When ordered Ag3OCl0.5Br0.5 [Cmmm] is calculated with PBEsol, the density is 7.581 g/cm³, the mean distance to the nearest neighbour is 2.364 Å, the lattice constant a is 8.782 Å, the lattice constant b is 8.857 Å, the lattice constant c is 4.475 Å and the mean distance from the Ag site to its 2 nearest neighbours is 2.239 Å. When ordered Mg0.375Cd0.25Zn0.375Se [Cm] (at p = 12 GPa) is calculated with LDA, the mean electron effective mass is 0.13 electron masses. When Ti2TaAl3 [Cmmm] is calculated with PBEsol, the density of states within about 0.2 eV of the Fermi level is 0.669 states/eV per atom. When Ru3Rh2Co2 [R-3m] is calculated with BEEF-vdW, the density of states within about 0.2 eV of the Fermi level is 1.333 states/eV per atom, the spin polarisation near the Fermi level is -9.92 % and the largest spin moment on one atom is 1.565 μB. When Sr4GeSeBr2 [P2/m] is calculated with r2SCAN (remark: doubtful: the gap is so narrow that the bands may be inverted), the mean electron effective mass is 0.24 electron masses. When Mn4FeGe [Cmmm] is calculated with MACE-MPA-0 (machine-learned potential), the bulk modulus is 187 GPa. We ran PET-OMat-S (machine-learned potential) on Cr2Fe [Fmmm] and found that its formation energy is 0.06 eV per atom. When C18H10F6 [P-1] (at p = 4 GPa) is calculated with HSE06+D3, the lattice constant a is 6.530 Å, the lattice constant b is 6.484 Å, the lattice constant c is 7.037 Å, the density is 1.940 g/cm³, the mean distance to the nearest neighbour is 1.191 Å and the shortest distance from F to its first shell of neighbours is 1.340 Å.